compound, symmetry, functional, result
Hf5CuSn3, P6_3/mcm, DFT (r2SCAN), tin 5p occupation number per atom 3.0; DOS-weighted average of E − EF over occupied Sn 5p states -2.97 eV
Cu2SO4, C2/c, DFT (r2SCAN), electron effective mass at 14° from the normal to the ab plane 0.49 m_e; effective electron mass in the b direction 0.93 m_e; conduction-band effective mass at 14° from the a axis 1.3 m_e
ordered ScTa0.5Nb0.5C2, P2/m, hybrid DFT (HSE06), calculated Eg 0.00 eV
ordered LaZn2Ga1.5Al0.5, P-4m2, DFT (r2SCAN), Re(ε) at 633 nm 2.3; Im(ε) at 633 nm 25
Tl2CuCrS4, Fddd, DFT (r2SCAN), Cr spin moment magnitude (with SOC) 1.24 μB; net μ_spin (SOC) 1.00 μB per formula unit
La2SnF8, C2/m, DFT (r2SCAN), ratio of bulk to shear moduli (K/G) 2.34; longitudinal acoustic velocity 4.47 km/s; transverse sound velocity 2.33 km/s; average acoustic velocity 2.61 km/s; Debye characteristic temperature 320 K; minimal lattice thermal conductivity (k_min) 0.86 W/(m·K)
Rb3TaTeSe3, R3m, r2SCAN+rVV10, rubidium 4p occupation number per atom 6.0; band center ε_4p − E_VBM of occupied Rb states -10.44 eV; tantalum 5d occupation number per atom 3.7; tellurium 5s occupation number per atom 1.8; band center ε_5s − E_VBM of occupied Te states -9.48 eV; tellurium 5p occupation number per atom 4.9
Ba2CaPd3Sb4, P-4m2, r2SCAN+rVV10, "plasma energy ħω_p 2.98 eV; √⟨v_F²⟩ 4.53 ×10⁵ m/s; figure of merit ρ0λ 26.4 ×10⁻¹⁶ Ω m²; minimum plasma energy ħω_p 1.63 eV; ωp,max 3.47 eV; figure of merit ρλ along the optimal transport axis 20.0 ×10⁻¹⁶ Ω m²"
SrCu(CO3)2, P-1, r2SCAN+U, shortest C–O distance 1.26 Å; shortest Cu–O distance 1.95 Å; shortest Sr–O distance 2.52 Å
Y4Rh3Ag, P4/mmm, DFT (r2SCAN), "plasma energy ħω_p 4.45 eV; √⟨v_F²⟩ 5.35 ×10⁵ m/s; figure of merit ρ0λ 14.7 ×10⁻¹⁶ Ω m²; minimum plasma energy ħω_p 4.27 eV; ωp,max 4.54 eV; figure of merit ρλ along the optimal transport axis 13.3 ×10⁻¹⁶ Ω m²"
Ca2Os2Si2C, C2/m, hybrid DFT (HSE06), calculated Eg 0.00 eV
FeRu3Al4, I4/mmm, DFT (r2SCAN), net spin moment 0.00 μ_B/atom
Y4AgSe3, Cmmm, DFT (r2SCAN), R at λ = 450 nm 31 %; R at λ = 550 nm 45 %; R at λ = 633 nm 46 %; R at λ = 650 nm 45 %
LiCu2MnCl6, C2/c, r2SCAN+U, principal EFG component Vzz at the Li site -0.05 ×10²¹ V/m²; asymmetry parameter η of the Li EFG tensor 0.23; magnitude of e²qQ/h at the Li site 0.049 MHz; highest zero-field quadrupole resonance frequency of the Li nuclei 0.025 MHz; principal EFG component Vzz at the Cu site -9.40 ×10²¹ V/m²; asymmetry parameter η of the Cu EFG tensor 0.51
Sc5Mn, C2/m, DFT (r2SCAN), net spin moment 0.00 μ_B/atom
HfVO4F, C2/m, DFT (r2SCAN), K0 136 GPa
SrYAgSn, F-43m, DFT (r2SCAN), volume per atom 27.9 Å3/atom
MgTiSiO5, Cc, hybrid DFT (HSE06), calculated Eg^dir 4.77 eV; calculated band gap in the presence of spin-orbit coupling 4.73 eV
N3S3F3, R-3, r2SCAN+rVV10, calculated Eg^dir 4.40 eV
LaPtAl4, Cmcm, DFT (r2SCAN), R at λ = 450 nm 55 %; R at λ = 550 nm 56 %; R at λ = 633 nm 60 %; R at λ = 650 nm 60 %
Ba2Au3Zn6, P-62m, DFT (r2SCAN), first-neighbor distance r(Zn–Zn) 2.53 Å; shortest Au–Zn distance 2.66 Å; shortest Ba–Au distance 3.34 Å
Y2MnCoSi2, P-4m2, DFT (r2SCAN), σ_abs/V for a small spherical nanoparticle in water at λ = 400–700 nm 16 μm²/μm³; σ_abs/V for a small spherical nanoparticle in water at λ = 700–1350 nm 5.5 μm²/μm³
C20H28N4NiO14, P-1, hybrid DFT (HSE06), calculated Eg 4.25 eV
Ba2PrWO6, C2/m, r2SCAN+U, volume per atom 15.9 Å3/atom